First-principles data

Calculations on a (100)-oriented surface of tetragonal ScTeZr (P4/nmm) (12.2 Å film) with mBEEF (remark: doubtful: it includes the strain energy of another functional's geometry) yield a surface energy of 1.04 J/m².
Calculations on a (010)-oriented surface of orthorhombic AgAlTe2 (Pmn21) (8.8 Å film) with SevenNet-0 (machine-learned potential) yield a surface energy of 0.09 J/m².
Calculations on a (001)-oriented surface of tetragonal AlFe2 (I41/amd) (16.7 Å film) with PET-OMat-S (machine-learned potential) yield a surface energy of 1.64 J/m².
Calculations on a (100)-oriented surface of tetragonal Fe3Ni3Pt (I4mm) (6.4 Å film) with r²SCAN+rVV10 (remark: doubtful: it includes the strain energy of another functional's geometry) yield a surface energy of 2.60 J/m².
With r²SCAN, we obtain for a (11-20)-oriented surface of rhombohedral MgRh4Zn3 (R-3m) (10.6 Å film) a surface energy of 1.83 J/m².
Calculations on a (010)-oriented surface of orthorhombic Mo3Ti (Cmmm) (6.7 Å film) with GGA-PBEsol yield a surface energy of 2.91 J/m².
Calculations on a (110)-oriented surface of monoclinic Hg2ORb4 (C2/m) (12.4 Å film) with HSE06 (remark: doubtful: it includes the strain energy of another functional's geometry) yield a surface energy of 0.11 J/m².
With SOGGA, we obtain for a (11-20)-oriented surface of trigonal Hf2N4TiZr (P3m1) (4.6 Å film) (remark: doubtful: it includes the strain energy of another functional's geometry) a surface energy of 2.85 J/m².
With LDA, we obtain for the (11-20) surface of ScInAl (P-6m2) (13.9 Å film) (remark: doubtful: it includes the strain energy of another functional's geometry) a surface energy of 1.14 J/m².
With r²SCAN+D3(BJ), we obtain for a (100)-oriented surface of tetragonal AgTi2 (I4/mmm) (5.8 Å film) a surface energy of 2.31 J/m².
With LDA, we obtain for the (100) surface of ScGa (Cmcm) (11.9 Å film) (remark: doubtful: it includes the strain energy of another functional's geometry) a surface energy of 1.67 J/m².
Calculations on the (010) surface of IrSb2 (P21/c) (9.8 Å film) with r²SCAN yield a surface energy of 1.18 J/m².